DFT results

NiCoNb4 (space group I422) was studied in r2SCAN, where its rms atomic displacement of niobium per Cartesian direction at 0 K equals 0.036 Å, its rms atomic displacement of cobalt per Cartesian direction at 0 K equals 0.039 Å and its rms atomic displacement of nickel per Cartesian direction at 0 K equals 0.038 Å. Bi2ZnCaBa (space group Cmc2_1) was studied in r2SCAN+rVV10, where its rms atomic displacement of barium per Cartesian direction at 0 K equals 0.043 Å, its rms atomic displacement of calcium per Cartesian direction at 0 K equals 0.054 Å, its rms atomic displacement of zinc per Cartesian direction at 0 K equals 0.052 Å and its rms atomic displacement of bismuth per Cartesian direction at 0 K equals 0.036 Å. ZnSr2N2 (space group I4/mmm) was studied in r2SCAN, where its rms atomic displacement of strontium per Cartesian direction at 0 K equals 0.041 Å, its rms atomic displacement of zinc per Cartesian direction at 0 K equals 0.044 Å and its rms atomic displacement of nitrogen per Cartesian direction at 0 K equals 0.063 Å. Within r2SCAN, Ag2YF5 (space group Pnma) is found to have an rms atomic displacement of silver per Cartesian direction at 0 K of 0.048 Å, an rms atomic displacement of yttrium per Cartesian direction at 0 K of 0.040 Å and an rms atomic displacement of fluorine per Cartesian direction at 0 K of 0.070 Å. Sc4MnMgS8 (space group R3m) was studied in r2SCAN, where its rms atomic displacement of magnesium per Cartesian direction at 0 K equals 0.058 Å, its rms atomic displacement of manganese per Cartesian direction at 0 K equals 0.053 Å, its rms atomic displacement of scandium per Cartesian direction at 0 K equals 0.049 Å and its rms atomic displacement of sulfur per Cartesian direction at 0 K equals 0.053 Å. Within r2SCAN, CrGaPtO6 (space group P4_2nm) is found to have an rms atomic displacement of platinum per Cartesian direction at 0 K of 0.023 Å, an rms atomic displacement of gallium per Cartesian direction at 0 K of 0.036 Å, an rms atomic displacement of chromium per Cartesian direction at 0 K of 0.035 Å and an rms atomic displacement of oxygen per Cartesian direction at 0 K of 0.051 Å. Sc3PdAg3O8 (space group C2/m) was studied in r2SCAN, where its rms atomic displacement of silver per Cartesian direction at 0 K equals 0.046 Å, its rms atomic displacement of palladium per Cartesian direction at 0 K equals 0.031 Å, its rms atomic displacement of scandium per Cartesian direction at 0 K equals 0.043 Å and its rms atomic displacement of oxygen per Cartesian direction at 0 K equals 0.054 Å. AcTlI (space group R-3m) was studied in r2SCAN+rVV10, where its rms atomic displacement of thallium per Cartesian direction at 0 K equals 0.036 Å, its rms atomic displacement of actinium per Cartesian direction at 0 K equals 0.035 Å and its rms atomic displacement of iodine per Cartesian direction at 0 K equals 0.047 Å. K3BP2 (space group C2/c) was studied in r2SCAN+rVV10, where its rms atomic displacement of potassium per Cartesian direction at 0 K equals 0.069 Å, its rms atomic displacement of boron per Cartesian direction at 0 K equals 0.069 Å and its rms atomic displacement of phosphorus per Cartesian direction at 0 K equals 0.067 Å. Zr3AlN2 (space group P6_3/mmc) was studied in r2SCAN, where its rms atomic displacement of aluminum per Cartesian direction at 0 K equals 0.057 Å, its rms atomic displacement of zirconium per Cartesian direction at 0 K equals 0.032 Å and its rms atomic displacement of nitrogen per Cartesian direction at 0 K equals 0.052 Å. Within r2SCAN, Ga2Ca3N4 (space group C2/c) is found to have an rms atomic displacement of calcium per Cartesian direction at 0 K of 0.049 Å, an rms atomic displacement of gallium per Cartesian direction at 0 K of 0.036 Å and an rms atomic displacement of nitrogen per Cartesian direction at 0 K of 0.056 Å. Within r2SCAN+rVV10, InGeTe3 (space group P-31m) is found to have an rms atomic displacement of indium per Cartesian direction at 0 K of 0.046 Å, an rms atomic displacement of germanium per Cartesian direction at 0 K of 0.044 Å and an rms atomic displacement of tellurium per Cartesian direction at 0 K of 0.042 Å. Within r2SCAN+rVV10, BaSb2F12 (barium hexafluoroantimonate) (space group P-1) is found to have an rms atomic displacement of barium per Cartesian direction at 0 K of 0.040 Å, an rms atomic displacement of antimony per Cartesian direction at 0 K of 0.037 Å and an rms atomic displacement of fluorine per Cartesian direction at 0 K of 0.067 Å. Li2Sn(OH)6 (lithium hexahydroxostannate) (space group P2_1/c) was studied in r2SCAN, where its rms atomic displacement of lithium per Cartesian direction at 0 K equals 0.085 Å, its rms atomic displacement of tin per Cartesian direction at 0 K equals 0.035 Å, its rms atomic displacement of oxygen per Cartesian direction at 0 K equals 0.063 Å and its rms atomic displacement of hydrogen per Cartesian direction at 0 K equals 0.133 Å. Within r2SCAN+rVV10, SnCsS3 (space group P-1) is found to have an rms atomic displacement of cesium per Cartesian direction at 0 K of 0.052 Å, an rms atomic displacement of tin per Cartesian direction at 0 K of 0.041 Å and an rms atomic displacement of sulfur per Cartesian direction at 0 K of 0.060 Å. Within r2SCAN+U, ZnCo2SbO6 (space group P1) is found to have an rms atomic displacement of zinc per Cartesian direction at 0 K of 0.043 Å, an rms atomic displacement of cobalt per Cartesian direction at 0 K of 0.039 Å, an rms atomic displacement of antimony per Cartesian direction at 0 K of 0.030 Å and an rms atomic displacement of oxygen per Cartesian direction at 0 K of 0.054 Å.